Calculations on a Cr substitutional on Fe (site 4 of 4) in Fe4PtPd2Ni3 (No. 99) (x_Cr = 12.5%) with DFT-PBEsol (remark: doubtful) yield an electronic density of states near the Fermi level (within about 0.4 eV) of 0.914 states/eV per atom, a spin polarisation near the Fermi level of -38.81 %, a total magnetic moment per cell of 20.47 μ_B and a highest spin moment of any atom of 2.816 μ_B.
With HISS+SOC, we obtain for the (010) surface of In4AlP2Sb3 (Imm2) (6.6 Å film) an ionization potential (IP) of 5.0 eV.
Calculations on Ta2PtNiCu2Al2 (No. 115) with DFT (r2SCAN) yield a theoretical energy gap of 0.0 eV.
Calculations on Sb substituting for S in a sheet of SnSSe (1 in 12) with hybrid DFT (HSE06) (remark: doubtful) yield an ionization potential (IP) of 6.4 eV.
With DFT-PBEsol, we obtain for LaGd2Al3F18 (No. 71) a cell volume per atom of 17 Å3/atom.
With hybrid DFT (HSE06), we obtain for an Au substitutional on Cu (site 1 of 2) in La3Cu2BiO8 (No. 99) (1 out of 4) a total magnetic moment per cell of 0.000 μ_B and a highest spin moment of any atom of 0.556 μ_B.
Calculations on a neutral Mn vacancy defect in ilmenite-type NaMnCl3 (supercell of 30 atoms) with DFT (r2SCAN) yield a mean outward displacement of first-shell atoms from the defect site of 0.119 Å and a maximum host-atom displacement Δr_max of 0.327 Å.
Calculations on a neutral Zr vacancy defect in a sheet of ZrS2Br2 (supercell of 30 atoms) with HISS yield a theoretical largest eigenvalue gap in the neighborhood of the Fermi level of 2.553 eV and a theoretical HOMO-LUMO energy gap ΔEHL of 0.229 eV.
Calculations on the (100) surface of Y2InSn2 (P4/mbm) (15.4 Å film) with hybrid DFT (HSE06) (remark: doubtful: it includes the strain energy of another functional's geometry) yield an E_surf of 0.8 J/m2.
Calculations on neutral antisite Hf on the Sn sublattice in HfZrSn (No. 62) (pure-element reservoirs, 24-atom supercell) with r2SCAN+SOC (remark: doubtful: it includes the strain energy of another functional's geometry) yield an E_f of 1.7 eV.
Calculations on the (10-11) surface of AlB2-type YB2 (P6/mmm) (6.8 Å film) with DFT (r2SCAN) yield a mean nearest-neighbour (NN) spacing of 2.082 Å, a film thickness t from the outermost nuclear positions of 4.819 Å and a minimum distance between any two atoms of 1.806 Å.
Calculations on YHfPt4Ga2(11-20) surface (No. 187) (6.4 Å thick layer) with hybrid DFT (HSE06) yield an electron work function of 4.2 eV.
With hybrid DFT (HSE06), we obtain for CsO3(001) surface (No. 14) (7.7 Å thick layer) (remark: doubtful: it includes the strain energy of another functional's geometry) an E_surf of 0.0 J/m2.
Calculations on CrTiSiN (No. 160) with r2SCAN+rVV10 yield an electronic density of states near the Fermi level (within about 0.2 eV) of 0.545 states/eV per atom, a mean magnitude of the group velocity on the Fermi surface of 3.458 10⁵ m/s, a spin polarisation near the Fermi level of -7.07 % and a highest spin moment of any atom of 2.033 μ_B.
Calculations on a neutral Se-on-Br antisite in a sheet of PtSe2Br2 (20-atom cell) with hybrid DFT (HSE06) (remark: doubtful) yield an ionization potential (IP) of 6.3 eV.
Calculations on W4ReS9Te (No. 8) with rVV10 yield a net magnetic moment μ of 0.0 μB/atom.